Calculated properties

| Crystal | Case | Theory | Remark | C_Q (e²qQ/h) of ¹⁷O [MHz] |
|---|---|---|---|---|
| InGaZnO4 in a low-density amorphous state at 4.75 g/cm³ | O atom (bonded to 2 In and 1 Ga; 2.94 Å from the defect) at an O vacancy holding two H (charge +2; as one H on metal and a hydroxyl; the missing O was bonded to 1 In, 1 Ga and 1 Zn; nearest metals Ga at 1.8 Å, In at 2.1 Å, Zn at 2.6 Å, Ga at 3.1 Å and Zn at 3.8 Å) | HSE06 on r2SCAN geometries | such values missed their lab check; a learned potential made the glass | 5.56 |